Calculated properties

CeFS in P4/nmm, No. 129 by DFT-r2SCAN -> net spin moment 0.33 μB/atom